DFT results

1. ordered Ga0.75Al0.25Sb (space group P-4m2), substitutional zinc impurity at the gallium site (site 1 of 2), 1 of 12 replaced: DFT-r2SCAN substitution energy 0.48 eV
2. MgTiPt6 (space group P4/mmm): DFT-r2SCAN D(E) averaged from about 0.4 eV below to about 0.4 eV above EF 0.561 states/eV per atom
3. K3F2Br (100) surface (space group Immm), film thickness 4.3 Å: DFT-HSE06 electron affinity χ 0.97 eV
4. Cu2Ru3O8 (space group C2/m): DFT-r2SCAN volume 10.8 Å³ per atom
5. LiZnCl3 (space group C2/m), 2D form, 1 layer thick: r2SCAN+D4 electron affinity χ 2.79 eV
6. Sn2PtSe6 (space group C2/m): rev-vdW-DF2 heat of formation -0.37 eV atom⁻¹
7. ilmenite cadmium metastannate, substitutional mercury impurity at the cadmium site, 1 of 8 replaced: DFT-HSE06 calculated largest Eg near the Fermi energy 2.555 eV, calculated energy gap between occupied and unoccupied states 2.555 eV; vs measured: undoped CdSnO3 (ilmenite, R-3): band gap 3.07 eV
8. Cd5ZnSe2Te4 (space group P3m1), neutral Se vacancy (site 1 of 2), 48-atom cell, from the pure elements: r2SCAN+rVV10 formation energy E_f 2.99 eV
9. NbPtSi (010) surface (space group Pnma), film thickness 7.6 Å: HISS (remark: doubtful: it includes the strain energy of another functional's geometry) surface formation energy 2.65 J/m²
10. CsAgCl2, slab model of the (001) surface, approximately 11 Å thick, with Na on the outermost Ag sites: PBEsol+D3 electron affinity χ 1.70 eV
11. ScZr6N8 (space group Fm-3m): DFT-HSE06 (remark: doubtful) D(E) averaged from about 0.4 eV below to about 0.4 eV above EF 0.144 states/eV per atom
12. Mg3Au2Ag2 (space group C2/m), substitutional zinc impurity at the magnesium site (next to 2 Ag, 6 Au and 6 Mg), 1 of 12 replaced: DFT-HSE06 D(E) averaged from about 0.4 eV below to about 0.4 eV above EF 0.238 states/eV per atom
13. Ge2Bi2Se5 (space group Cm): DFT-r2SCAN hole effective mass mh* harmonically averaged over directions 0.387 m₀
14. ordered InGa0.5Al0.5S3 (space group C2/c): PET-OMAD-S (machine-learned potential) shear modulus (VRH average) 17.07 GPa, Hill-averaged Young's modulus 43.30 GPa, ν_VRH 0.268, polycrystalline P-wave velocity 3.736 km/s, shear sound speed (polycrystalline) 2.102 km/s, Debye temperature from elastic constants 247.4 K
15. CrMnNi4 (space group Amm2): DFT-PBEsol (remark: doubtful) mean Mn–neighbor distance (12 nearest neighbors) 2.463 angstrom
16. H2NiSeO5 (space group C2/c): LDA+U largest on-site spin moment 1.709 μ_B